CaGaAlSi (P-3m1, No. 164) by DFT (r2SCAN) -> mean energy of a set of vacancies 1.93 eV
TiNiAl2 (P4/mmm) by r2SCAN+rVV10 -> mean energy of a set of vacancies 1.37 eV
Mn4Pd (I4/m, No. 87) by DFT (r2SCAN) -> mean energy of a set of vacancies 1.45 eV
Sc2Fe3Si5 (P4/mnc) by DFT (r2SCAN) -> mean energy of a set of vacancies 1.65 eV
Ce2Ir3Al9 (Cmcm, No. 63) by DFT (r2SCAN) -> mean energy of a set of vacancies 2.44 eV
lanthanum dialuminide (P6/mmm, No. 191) by DFT (r2SCAN) -> mean energy of a set of vacancies 2.33 eV
iron monoaluminide (Imma, No. 74) by DFT (r2SCAN) -> mean energy of a set of vacancies 1.33 eV
tetragonal pentatantalum trisilicide by DFT (r2SCAN) -> mean energy of a set of vacancies 1.76 eV
Sc2Mg2Zr4Nb2Al9 (P-6m2, No. 187) by DFT (r2SCAN) -> mean energy of a set of vacancies 1.92 eV
YNiAl2 (Cmcm) by r2SCAN+rVV10 -> mean energy of a set of vacancies 2.29 eV
Hf2GaAl (P21/c, No. 14) by DFT (r2SCAN) -> mean energy of a set of vacancies 2.79 eV
MgRuSi (P4/nmm) by DFT (r2SCAN) -> mean energy of a set of vacancies 2.23 eV
LaCuSi (I41md, No. 109) by DFT (r2SCAN) -> mean energy of a set of vacancies 1.94 eV
Ta3GaSi5 (C2, No. 5) by DFT (r2SCAN) -> mean energy of a set of vacancies 2.59 eV
Zr2VMnGe2 (P-4m2, No. 115) by DFT (r2SCAN) -> mean energy of a set of vacancies 2.30 eV
Zr3Co4Si4 (I4/mmm, No. 139) by DFT (r2SCAN) -> mean energy of a set of vacancies 2.32 eV
V3Mn4Co (Im-3m, No. 229) by DFT (r2SCAN) -> mean energy of a set of vacancies 2.74 eV
ZrNbCu2GeSi (I4mm) by DFT (r2SCAN) -> mean energy of a set of vacancies 2.08 eV
Ti3Mo4 (R-3m, No. 166) by DFT (r2SCAN) -> mean energy of a set of vacancies 2.23 eV
ZrSiSb (Pnma, No. 62) by DFT (r2SCAN) -> mean energy of a set of vacancies 2.29 eV
Hf3Nb2Si3 (P63/mcm, No. 193) by DFT (r2SCAN) -> mean energy of a set of vacancies 2.66 eV
Mo4FeCo3Si4 (Pm, No. 6) by DFT (r2SCAN) -> mean energy of a set of vacancies 1.53 eV
YTiSi (P4/nmm, No. 129) by DFT (r2SCAN) -> mean energy of a set of vacancies 2.50 eV
Ta4MnAl7 (R-3m, No. 166) by DFT (r2SCAN) -> mean energy of a set of vacancies 1.54 eV
SrY3Zn2Si2Sb2 (R-3m) by DFT (r2SCAN) -> mean energy of a set of vacancies 1.68 eV
Y5ZrAl3Si6 (Cmmm, No. 65) by DFT (r2SCAN) -> mean energy of a set of vacancies 1.19 eV
Sr3RhSn3 (C2/m, No. 12) by DFT (r2SCAN) -> mean energy of a set of vacancies 1.31 eV
Zr5ZnSn3 (Pnma) by DFT (r2SCAN) -> mean energy of a set of vacancies 1.99 eV
Fe3Co4Al (Im-3m, No. 229) by DFT (r2SCAN) -> mean energy of a set of vacancies 2.03 eV
LuSc3Al8 (R3m) by DFT (r2SCAN) -> mean energy of a set of vacancies 1.77 eV
TiTaAl2 (P4/mmm) by DFT (r2SCAN) -> mean energy of a set of vacancies 1.96 eV
B2 HfCo (Pm-3m) by DFT (r2SCAN) -> mean energy of a set of vacancies 2.25 eV